Formula, Case, Method, Remark, TS energy vs. gas-phase reactant [eV]
reaction chd* → cyclo[CH2CHCHCHCHCH]* + H* on Ru(0001) precovered with 9.8 O per nm², "1.02 nm² cell, chd: 1,3-cyclohexadiene", rev-vdW-DF2, this method missed its lab check on clean surfaces' barriers; any barrier to entering the layer is left out, -1.16
the reaction CH3CH2OH* → CH3CHOH* + H* on Mo(110) precovered with 1.8 CH2CHCHCH2 per nm², 1.12 nm² cell, rev-vdW-DF2, this method missed its lab check on clean surfaces' barriers; any barrier to entering the layer is left out, -0.17
scission of surface-bound Rh(CH2CHCH2)3 into surface-bound Rh(CH2CHCH2)2 and CH2CHCH2 on Rh(111) predosed with H to 5.1 atoms/nm², simulation cell of 1.57 nm² in the surface plane, optB88-vdW//rev-vdW-DF2, "the same calculation in rev-vdW-DF2 missed its lab check on clean surfaces' barriers; any barrier to entering the layer is left out; only an estimate, as no saddle converged", -1.00